Computed values

GaN(0001)-(2×2) with N_ad atoms on an otherwise H-covered surface, reaction NH2* + H* → NH3(g) (recombinative desorption) at an adatom and the nearest rest atom (N-H and Ga-NH2), 1.05 nm² surface cell by r2SCAN+rVV10 → Bader charge of reacting Ga (TS) 1.68 e, Bader charge of reacting H (TS) 0.48 e